DFT results

At the SG4 level, LaSc2Ga4 in Immm shows a density of states within about 0.2 eV of the Fermi level of 0.640 states/eV per atom.

According to r2SCAN meta-GGA, a neutral S vacancy (site 7 of 8) in a sheet of SnTiNb2S8 (36-atom cell, from the pure elements) has a formation energy of 1.7 eV.

According to DFT (PBEsol), the (010) Y2Cu2O5 surface in C2/m, no. 12 (7.8 Å thick film) has an ionization energy of 4.5 eV.

According to DFT-LDA, Ca2Fe2Ge2N in C2/m, no. 12 has a density of states within about 0.4 eV of the Fermi level of 0.512 states/eV per atom.